First-principles data

We ran RPBE on rescaled r²SCAN geometries on the interstitial-substitutional B-S pair (S on the Cu site) in Cu (Fm-3m) (108-atom host supercell) (remark: not checked against measurements; the lone B has another site of nearly the same energy) and found that its binding energy of the lowest-energy configuration found (positive = attractive) is 0.458 eV.
We ran RPBE on r²SCAN+rVV10 geometries on Nb adatom on free-standing monovacancy graphene (one C atom missing) (remark: the same calculation in r2SCAN+rVV10 missed its lab check) and found that its E<sub>bind</sub> at the most favourable binding site, free-atom reference, positive when bound is 7.54 eV, its E<sub>TS</sub> − E<sub>free</sub> atom for penetration through the sheet is -3.48 eV, its ΔE<sub>min</sub> (ref. adatom on pristine sheet) is -6.81 eV and its energy at the top of the pass-through path measured from the adatom state on the pristine monolayer is -2.75 eV.
When single Ga atom on freestanding pristine monolayer 1T-SnS<sub>2</sub> is calculated with r²SCAN+rVV10 (remark: this method missed its lab check), the E<sub>bind</sub> at the most favourable binding site, free-atom reference, positive when bound is 2.88 eV, the E<sub>TS</sub> − E<sub>free</sub> atom for penetration through the sheet is 0.75 eV, the formation energy at the most stable site, referenced to bulk Ga is 0.15 eV and the E<sub>TS</sub> for penetration vs. bulk Ga is 3.78 eV.
When one Re atom on free-standing graphene with a divacancy is calculated with r²SCAN+rVV10 (remark: this method missed its lab check; a second code binds it more weakly), the E<sub>bind</sub> at the most favourable binding site, free-atom reference, positive when bound is 8.39 eV and the E<sub>TS</sub> − E<sub>free</sub> atom for penetration through the sheet is -6.86 eV.